Computed values

At the SevenNet-0 (machine-learned potential) level, a neutral vacant hafnium site ($\mathrm{Va_{Hf}}$) in HfVCo$_{4}$ (F-43m, #216) (24-atom cell, from the pure elements) shows a ΔE$_{f}$ of 3.29 eV.
At the rVV10 level, a sheet of VTeSe$_{4}$ (P-1, #2) (1 layer) shows a ΔE$_{f}$ of -0.14 eV per atom.
At the r2SCAN+rVV10 level, NiAuSn$_{6}$ (R-3, #148) (remark: doubtful: it includes the strain energy of another functional's geometry) shows a ΔE$_{f}$ of -0.01 eV per atom.
At the DFT-r2SCAN level, the (100) facet of InSn$_{3}$ (I4/mmm, #139) (7.0 Å film) shows an electron work function of 3.94 eV.
At the DFT-PBEsol level, V substituting for Pt in PtN2 (Pa-3) (1 in 8) shows a substitution energy E$_{sub}$ of -0.59 eV.
At the DFT-PBEsol level, a neutral vacant germanium site ($\mathrm{Va_{Ge}}$) (next to 8 Ti and 2 W) in Ti$_{4}$WGe$_{3}$ (C2/c, #15) (32-atom cell) (remark: doubtful: it relaxed to a cell whose proportions differ from the given one's by over 8%) shows a density of states within about 0.4 eV of the Fermi energy of 0.878 states/eV per atom.
According to DFT-r2SCAN, Sb substituting for Se (3-fold site) in a sheet of ZrSe3 (16.7% Sb) (remark: doubtful: the cells may differ in a second way, such as a distortion that only some of them made, so their differences needn't come from the stated change) has an electron work function of 5.32 eV.
According to DFT-PBEsol, Mg substituting for Ti in Hf3TiC4 (C2/m) (1 in 6) has a substitution energy E$_{sub}$ of 4.60 eV.